PET-OMAD-S (machine-learned potential) predicts that Sr2Au2PSb (Amm2, no. 38) has a maximum zone-centre phonon frequency ω_max of the modelled cell of 244.8 cm^-1.
PBE0 gives rhombohedral GeTe (under 2 GPa) a calculated VBM–CBM gap of 1.24 eV. Measurements on GeTe (R3m) at ambient pressure find an optical gap of 0.8 eV (crystalline, approximate absorption edge, probably Burstein-shifted above the true gap).
PET-MAD-S 1.6 (machine-learned potential) gives CsLiHgSe2 (I-4m2, no. 119) an arithmetic mean of the Voigt and Reuss shear moduli of 13.37 GPa, a Young's modulus (Voigt–Reuss–Hill average) of 33.39 GPa, an elastic stiffness coefficient c11 of 48.80 GPa, an elastic stiffness coefficient c12 of 6.99 GPa, an elastic stiffness coefficient c13 of 12.90 GPa and an elastic stiffness coefficient c33 of 36.39 GPa.
GGA-PBEsol predicts that ordered Al0.75Ga0.25Te (Pm-3m, no. 221) has a volume of 24.2 A^3/atom.
PET-OMAD-S (machine-learned potential) predicts that Be2ZnCdSe4 (I-4, no. 82) has an arithmetic mean of the Voigt and Reuss shear moduli of 32.65 GPa, a Young's modulus (Voigt–Reuss–Hill average) of 83.92 GPa, a maximum zone-centre phonon frequency ω_max of the modelled cell of 513.4 cm^-1, an enthalpy of mixing ΔH_mix from the I-42d end members BeCdSe2 and BeZnSe2 of 8.348 meV atom⁻¹, a Poisson's ratio (Hill) of 0.285 and a longitudinal acoustic velocity (polycrystalline average) of 4.585 km s⁻¹.
HSE predicts that HfFeIrGa (F-43m, no. 216) has a Poisson's ratio (Hill) of 0.253, a longitudinal acoustic velocity (polycrystalline average) of 5.229 km s⁻¹, a speed of sound (shear waves, polycrystal) of 3.007 km s⁻¹ and a Debye temperature Θ_D from the average sound velocity of 407.0 K.
r2SCAN+D3(BJ)+SOC gives pyrochlore Lu2Ti2O7 (under 6 GPa) a volume of 11.0 A^3/atom.
r2SCAN+D4 gives RbNaZn2P2 (P4mm, no. 99) (remark: doubtful) a low-frequency dielectric constant of 14.4.
GGA-PBEsol predicts that CdWS4 (I41/a, no. 88) (remark: doubtful: it relaxed to a cell whose proportions differ from the given one's by over 8%) has a ΔH_f of -0.37 eV per atom.
HSE06+D3(BJ) predicts that LiBiOSe (P4/nmm, no. 129) has a calculated VBM–CBM gap of 2.00 eV.
HSE gives Ba2MnO3 (Immm) a DOS within ~0.2 eV of E_F of 0.100 states/eV per atom, a spin polarization around the Fermi energy of -18.61 % and a largest atomic spin magnetic moment of 3.422 μ_B.
r²SCAN gives Ca2AuB (R3m) a density of 4.697 g/cm^3, a mean nearest-neighbour distance of 2.629 Å, a cell parameter a of 3.978 Å, a unit cell dimension c of 22.28 Å and an Au-site bond length averaged over the 3 nearest neighbours of 2.297 Å.
GGA-PBEsol predicts that Al5NP4 (I-4, no. 82) has a bulk elastic modulus of 102 GPa.
PET-OMat-S (machine-learned potential) gives Mn2FeAl (F-43m) a longitudinal acoustic velocity (polycrystalline average) of 6.089 km s⁻¹, a speed of sound (shear waves, polycrystal) of 3.767 km s⁻¹ and a Debye temperature Θ_D from the average sound velocity of 544.8 K.
GGA-PBEsol gives Cd5S2Se2Te (Imm2) (remark: without LO-TO splitting) a maximum zone-center phonon frequency (no LO-TO splitting) of 264 cm^-1.
PET-MAD-S 1.6 (machine-learned potential) gives Al2SnS (I-42d) a ΔH_f of -0.33 eV per atom.
r²SCAN predicts that CaScPO (Pmma, no. 51) (remark: doubtful: the gap is so narrow that the bands may be inverted) has an effective mass of electrons of 0.16 m0.
GGA-PBEsol predicts that HfNb2V3N6 (P312, no. 149) has an elastic stiffness coefficient c13 of 187.1 GPa, an elastic stiffness coefficient c33 of 730.0 GPa, an elastic stiffness coefficient c44 of 241.0 GPa, a largest atomic spin magnetic moment of 0.508 μ_B, a Poisson's ratio (Hill) of 0.237 and a longitudinal acoustic velocity (polycrystalline average) of 8.167 km s⁻¹.
PET-OMAD-S (machine-learned potential) predicts that WMo2Ru5 (Fmm2, no. 42) has a lowest zone-center optical phonon frequency (negative if imaginary) of 91.98 cm^-1.
HSE gives Al4N3P (Cm, no. 8) ([010]–[100] shear strain: +1.5%) a calculated minimum direct band gap of 1.298 eV, a strain energy per atom of 0.805 meV atom⁻¹ and a σ_shear of 1.370 GPa.
OFR2 gives Au2CuVTe4 (P-42m, no. 111) an effective mass of electrons of 1.58 m0.
BEEF-vdW gives Sn3PtS4Se2Te2 (P1, no. 1) (remark: doubtful: it relaxed to a cell whose proportions differ from the given one's by over 8%) a volume of 27.7 A^3/atom.
r2SCAN+D3(BJ)-ATM predicts that Fr2K2OCl2 (I4/mmm, no. 139) has an effective mass of electrons of 0.37 m0.
GGA-PBEsol predicts that YAgAuIn (I-4m2, no. 119) has a DOS within ~0.4 eV of E_F of 0.371 states/eV per atom, a maximum zone-centre phonon frequency ω_max of the modelled cell of 175.0 cm^-1 and an enthalpy of mixing ΔH_mix from the Fm-3m end members YAg2In and YAu2In of -12.01 meV atom⁻¹.